Simulation summary

Crystal  Symmetry  Functional  Volume [Å³ per atom]
NbWSe2Te2  P3m1  PBE+D3(BJ)  22.7